According to r2SCAN+U shifted to the HSE06 gap, BaMn(CO<sub>3</sub>)<sub>2</sub> (space group R-3) has a refractive index at long wavelengths of 1.69, an electronic permittivity of 2.87, a refractive index at 589 nm of 1.71, a birefringence at long wavelengths of 0.175, a birefringence at 589 nm of 0.187 and a Abbe number of 51.